DFT results

[SevenNet-l3i5 (machine-learned potential)] BaCaMgTe3 (barium calcium magnesium telluride) (space group #63), neutral Ca-on-Mg antisite defect, 36-atom cell, from the pure elements: defect formation energy = -0.68 eV
[r2SCAN+SOC] Au5Ag4Ge (gold silver germanide) (space group #123): density of states within about 0.2 eV of the Fermi level = 0.310 states/eV per atom
[r²SCAN] Cu-Sn compound CuSn2 (space group #62), (100) surface, 5.3 Å film (remark: doubtful): density of states within about 0.2 eV of the Fermi level = 0.531 states/eV per atom
[PET-OMat-S (machine-learned potential)] CsRbTlSb (cesium rubidium thallium antimonide) (space group #44): shear modulus (Hill average) = 4.44 GPa, Young's modulus (Hill average) = 11.66 GPa, Poisson's ratio (Hill average) = 0.314, longitudinal speed of sound in a polycrystal = 1.814 km/s, transverse speed of sound in a polycrystal = 0.945 km/s, elastic Debye temperature = 88.18 K
[GGA-PBEsol] Mg3ZnC4N8 (space group R-3m) (remark: doubtful): hole mass (harmonic mean over directions) = 0.901 m_e
[HSE] SrRuSn3 (space group I4mm), (100) surface, 7.2 Å film: calculated band gap = 0.00 eV
[GGA-PBEsol] La2PdCu3Al4 (space group C222), Ag substituting for Cu (4-fold site), 1 in 9: density of states within about 0.4 eV of the Fermi level = 0.661 states/eV per atom
[optB88-vdW] aluminum chloride (space group #148), sheet, 4 layers: electron affinity = 2.65 eV
[rev-vdW-DF2] θ-tantalum nitride (space group #187): density of states within about 0.4 eV of the Fermi level = 0.053 states/eV per atom
[HISS] ScNiAl2, (001) film, about 13 Å thick, with Sn for the outermost Al: calculated band gap = 0.00 eV
[vdW-DF2] ordered Ta0.5Nb0.5Co(010) (space group #11), 7.8 Å film (remark: doubtful: it includes the strain energy of another functional's geometry): surface energy = 2.28 J/m²
[r²SCAN] ZrP2O6F2, neutral O vacancy in a sheet, 33-atom cell (remark: doubtful): ionization potential = 7.68 eV
[GGA-PBEsol] Cs3HSe2O8 phase III, O-site P (site 2 of 3), 3.12% P (remark: doubtful): calculated widest gap near the Fermi level = 2.208 eV
[HSE] Al3BP3As (space group Pmm2), (100) surface, 9.2 Å film: calculated band gap = 0.89 eV
[r²SCAN] SnZrCl6 (tin zirconium chloride) (space group #148), Sn-site Cu, 1 in 4: net spin moment of the cell = 1 μB, largest spin moment on one atom = 0.576 μB
[r²SCAN] columbite-type tin dioxide, Sn-site Li, 1 in 16 (remark: doubtful: the cell isn't fully relaxed): substitution energy = 6.62 eV
[r²SCAN] Ti-Nb-Mo-Al compound TiNb2Mo4Al (space group #166), (10-10) surface, 3.9 Å film: surface energy = 2.49 J/m²
[GGA-PBEsol] CaAg4ZnGa2 (space group R-3m), (10-10) surface, 6.4 Å film: work function = 3.73 eV
[r²SCAN] Co-Ga-Sn compound Co2Ga2Sn (space group #164), neutral missing Co atom, 30-atom cell, from the pure elements (remark: doubtful: it includes the strain energy of another functional's geometry): defect formation energy = -0.10 eV
[GGA-PBEsol] Pb3Nb2O8 (space group R-3m): hole mass (harmonic mean over directions) = 0.867 m_e
[r2SCAN+rVV10] awaruite (Ni3Fe), Fe-site Ru, 1 in 8: substitution energy = 0.95 eV
[rev-vdW-DF2] Nb2Sn2Te5SSe2 (space group #8): density of states within about 0.4 eV of the Fermi level = 0.532 states/eV per atom, energy of mixing from NbSnS3Se and NbSnTe3Se in the Pm structure = 6.860 meV/atom
[DD-PBE0] AlGa3S4I4 (space group #8): calculated band gap = 2.60 eV
[HSEsol] MgZrTiO5 (magnesium zirconium titanium oxide) (space group #12), (001) surface, 10.2 Å film: calculated smallest direct gap = 3.657 eV
[MS1] Pb2SnSTe2 (space group P3m1): calculated smallest direct gap = 0.502 eV
[vdW-DF-cx] HfNi2Si2 (hafnium nickel silicide) (space group #139), Si-site Cu, 1 in 10 (remark: doubtful: it includes the strain energy of another functional's geometry): substitution energy = 1.88 eV
[r2SCAN-L] W3Mo5N4 (space group Pmm2), neutral Mo vacancy (site 2 of 5), 24-atom cell: density of states within about 0.4 eV of the Fermi level = 0.556 states/eV per atom
[r2SCAN+rVV10] Sr2NiO3Cl (space group P4/nmm), (100) surface, 3.8 Å film: density of states within about 0.2 eV of the Fermi level = 0.366 states/eV per atom, spin polarisation near the Fermi level = 21.68 %, largest spin moment on one atom = 0.906 μB
[vdW-DF2] MgCd5S2Se4 (space group #146), Se-site As (next to 3 Cd and 1 Mg), 1 in 8 (remark: doubtful: it includes the strain energy of another functional's geometry): substitution energy = 2.11 eV
[r²SCAN] MAX-phase chromium aluminum carbide, Cr-site Pd, 1 in 16 (remark: doubtful: the cells may be in different spin or electronic states, so their differences needn't come from the stated change): substitution energy = -0.47 eV
[MS-B86bl] Cs2Se, (010) film, about 10 Å thick: calculated band gap = 1.49 eV
[HSE] Bi3SeS3 (space group P21/m), P substituting for Se, 1 in 4 (remark: doubtful): substitution energy = 0.42 eV